{"compound": "3C-SiC", "space_group": "F-43m", "system": "Mn on Si's site, charge +1, 2 unpaired electrons, no free-carrier scattering, 1e20 defects/cm³, 300 K, relaxation-time approximation", "method": "r2SCAN + T-matrix and Boltzmann transport", "remark": "this method missed its lab check on dopants that give free carriers; the defect's scattering is probably a little low; leaves out scattering by the defect's spin or reorientation; may not be converged in the phonon mesh", "phonon frequency at 50% thermal conductivity accumulation [THz]": 3.0, "phonon MFP Λ at κ_cum/κ_L = 50% [nm]": 1100}